First-principles data

| compound | system | theory | result |
|---|---|---|---|
| isolated As⁰–Rh⁰ atom pair | lowest-lying electronic state obtained | scalar-relativistic r2SCAN | highest occupied orbital energy (0.7 Å apart) -4.78 eV; highest occupied orbital energy (0.8 Å apart) -5.05 eV; highest occupied orbital energy (0.9 Å apart) -4.98 eV; highest occupied orbital energy (1 Å apart) -4.76 eV; highest occupied orbital energy (1.1 Å apart) -4.26 eV; highest occupied orbital energy (1.2 Å apart) -4.06 eV |
| an isolated pair of neutral Cl and Se atoms | lowest electronic state found | scalar-relativistic r2SCAN | highest occupied orbital energy (0.2 Å apart) -4.11 eV; highest occupied orbital energy (0.25 Å apart) -4.70 eV; highest occupied orbital energy (0.3 Å apart) -4.56 eV; highest occupied orbital energy (0.35 Å apart) -4.70 eV; highest occupied orbital energy (0.4 Å apart) -3.66 eV; highest occupied orbital energy (0.45 Å apart) -2.83 eV |